DFT results

- amorphous indium-zinc oxide (1:2 In:Zn), O atom (bonded to 3 In and 1 Zn; 2.76 Å from the defect) at interstitial H (charge +1; as a hydroxyl; nearest metals Zn at 2.2 Å, Zn at 2.5 Å, In at 2.6 Å, In at 2.6 Å and In at 2.8 Å): DFT (r2SCAN) (remark: such values missed their lab check; a learned potential made the glass) electric quadrupole coupling constant C_Q of the O-17 nucleus 1.08 MHz, asymmetry η<sub>Q</sub> of the quadrupole coupling tensor 0.36
- amorphous gallium-zinc oxide (1:1 Ga:Zn), O atom (bonded to 1 Ga and 2 Zn; 3.09 Å from the defect) at interstitial H (charge -1; as H on metal; nearest metals Zn at 1.6 Å, Zn at 1.8 Å, Ga at 2.8 Å, Zn at 2.9 Å and Zn at 2.9 Å): LAK on r²SCAN geometries (remark: such values missed their lab check; a learned potential made the glass; usually not the lowest form at this charge) electric quadrupole coupling constant C_Q of the O-17 nucleus 3.29 MHz
- amorphous In-Ga-Zn oxide (In:Ga:Zn = 3:1:2), O atom (bonded to 3 In and 1 Zn; 3.06 Å from the defect) at interstitial H (charge -1; as H on metal; nearest metals Zn at 1.7 Å, In at 1.8 Å, In at 2.8 Å, In at 2.8 Å and Ga at 3.4 Å): LAK on r²SCAN geometries (remark: such values missed their lab check; a learned potential made the glass; usually not the lowest form at this charge; the sign means little, as η is near 1) electric quadrupole coupling constant C_Q of the O-17 nucleus -1.65 MHz
- amorphous indium-zinc oxide (5:1 In:Zn), O atom (bonded to 3 In; 3.26 Å from the defect) at an O vacancy holding one H (charge +1; as H on metal; the missing O was bonded to 3 In; nearest metals In at 2.0 Å, In at 2.3 Å, In at 2.3 Å, Zn at 3.0 Å and In at 3.4 Å): LAK on r²SCAN geometries (remark: such values missed their lab check; a learned potential made the glass) electric quadrupole coupling constant C_Q of the O-17 nucleus 4.22 MHz